Simulation summary

Formula	Symmetry	Method	Result
CuMg<sub>2</sub>IrO<sub>6</sub>	R3, #146	DFT (r2SCAN)	enthalpy of formation -1.60 eV/atom
(1 0 0)-oriented BaAuSi surface	P2<sub>1</sub>3, #198	DFT (r2SCAN)	vacuum work function 2.90 eV
Ta2AlC MAX phase	P63/mmc	DFT (r2SCAN)	enthalpy of formation -0.59 eV/atom
SrGeTeO<sub>6</sub>	P312, #149	DFT (r2SCAN)	shear modulus μ 56 GPa; tensile modulus 144 GPa